Computed values

## NiCoScF7 (Cc)
r2SCAN+U+rVV10 results
highest magnetic moment on any atom: 2.61 μB
volume magnetization μ_0M: 0.00 T
energy gain of the FM state over the most stable alternative spin configuration: -9 meV per magnetic atom

## FeCo2 (P-3m1)
r²SCAN results
highest magnetic moment on any atom: 2.91 μB
volume magnetization μ_0M: 2.27 T
magnitude of the spin polarization at the Fermi level: 60 %
energy gain of the FM state over the most stable alternative spin configuration: 254 meV per magnetic atom

## CdBr2Cl3 (P1), (010) surface
r2SCAN+rVV10 results
surface energy γ: 0.24 J m-2

## LaZrO2 (P-4m2)
r²SCAN results
calculated VBM–CBM gap: 0.00 eV

## Ti2Zn3Si (Fmmm)
r²SCAN results
remark: the magnetic order is undecided
net magnetic moment μ: 0.00 μB/atom

## Y2TiVO6 (P21/c)
r2SCAN+U results
ρ_calc: 5.39 g/cc
energy relative to the most stable decomposition products: -13 meV per atom

## Ti8C (Fm-3m)
r²SCAN results
volume per atom: 16.1 A^3/atom

## BaTi2Bi2 (I4/mmm)
r²SCAN results
ρ_calc: 7.22 g/cc
energy relative to the most stable decomposition products: 41 meV per atom
E_coh per atom: 3.75 eV atom⁻¹
density of states at the Fermi level: 0.32 per eV per atom

## MoNi3P5 (Pmn21)
r2SCAN+rVV10 results
ρ_calc: 5.99 g/cc
E_coh per atom: 4.75 eV atom⁻¹
density of states at the Fermi level: 0.403 per eV per atom

## Pb7C2 (P-1)
r²SCAN results
volume per atom: 26.6 A^3/atom

## Co4RhPt3 (R-3m)
r²SCAN results
ρ_calc: 14.51 g/cc
energy relative to the most stable decomposition products: 74 meV per atom
E_coh per atom: 5.22 eV atom⁻¹
density of states at the Fermi level: 0.79 per eV per atom

## LiScMg2Cr4Si4 (P4mm)
r²SCAN results
net magnetic moment μ: 0.00 μB/atom

## CaC2 (P-1), (1-21) surface plane
r²SCAN results
surface energy γ: 0.74 J m-2

## β-Si3N4
r²SCAN results
ρ_calc: 3.20 g/cc
energy relative to the most stable decomposition products: -500 meV per atom
E_coh per atom: 6.02 eV atom⁻¹
measured: density 3.1 g/cm³ (β, ceramic, hot-pressed); Si3N4 (hexagonal): cohesive energy 5.93 eV per atom (atomization energy from thermochemical data at 298 K)

## CoZrRuO6 (P2/m)
r2SCAN+U results
highest magnetic moment on any atom: 1.46 μB
volume magnetization μ_0M: 0.00 T
energy gain of the FM state over the most stable alternative spin configuration: -42 meV per magnetic atom

## Ag3Ga2P3 (P3)
r2SCAN+rVV10 results
ρ_calc: 6.03 g/cc
energy relative to the most stable decomposition products: 72 meV per atom
E_coh per atom: 3.47 eV atom⁻¹
density of states at the Fermi level: 0.13 per eV per atom

## TiMoCo2Ge2 (P-4m2)
r2SCAN+rVV10 results
B_0: 196 GPa

## Y2Re3Mn3Al2B2 (Cm)
r²SCAN results
B_0: 132 GPa

## NaAg2Fe5S9 (P2_1)
r²SCAN results
ρ_calc: 3.65 g/cc
energy relative to the most stable decomposition products: 35 meV per atom
E_coh per atom: 3.89 eV atom⁻¹

## NiSb2S4 (R-3m)
r2SCAN+rVV10 results
calculated VBM–CBM gap: 0.50 eV

## PdGa2O5 (C2/c)
r²SCAN results
ρ_calc: 6.19 g/cc
energy relative to the most stable decomposition products: 51 meV per atom
E_coh per atom: 4.42 eV atom⁻¹

## CuNbCO5 (Pbca)
r2SCAN+rVV10 results
volume per atom: 10.8 A^3/atom

## Fe9Sn (I4/m)
r²SCAN results
volume per atom: 12.6 A^3/atom

## Al3CO2 (P321)
r2SCAN+rVV10 results
E_f: -1.78 eV atom⁻¹

## Na2Cu2F7 (Imma)
r2SCAN+U results
volume per atom: 12.1 A^3/atom

## Mg2HfAs (P-3m1)
r2SCAN+rVV10 results
ρ_calc: 5.46 g/cc
energy relative to the most stable decomposition products: 308 meV per atom
E_coh per atom: 3.64 eV atom⁻¹
density of states at the Fermi level: 0.42 per eV per atom

## Mo4RhB4 (C2/m)
r²SCAN results
E_f: -0.47 eV atom⁻¹

## AlRhZrO5 (Pbam)
r²SCAN results
ρ_calc: 6.05 g/cc
energy relative to the most stable decomposition products: 188 meV per atom
E_coh per atom: 6.16 eV atom⁻¹

## Mn2Au2O5 (C2/m)
r2SCAN+U results
ρ_calc: 7.63 g/cc
energy relative to the most stable decomposition products: 93 meV per atom

## Mn2SnGe (P1)
r²SCAN results
volume per atom: 17.8 A^3/atom

## SiB2O5 (R32)
r2SCAN+rVV10 results
E_f: -2.70 eV atom⁻¹

## tetragonal spinel Cu2GeO4
r2SCAN+U results
stabilization energy of the most stable spin configuration found, collinear or not, relative to the trial's own configuration: 0.0 meV per magnetic atom
noncollinear stabilization energy with the crystal structure held fixed: 0.0 meV per magnetic atom
noncollinear stabilization energy relative to the most stable collinear configuration: 0.0 meV per magnetic atom
energy gain of noncoplanar order over the lowest coplanar or collinear state: 0.0 meV per magnetic atom
stabilisation of the most favourable collinear or non-collinear magnetic structure with respect to FM: 13 meV per magnetic atom
magnetization allowing for noncollinear spins: 0.00 T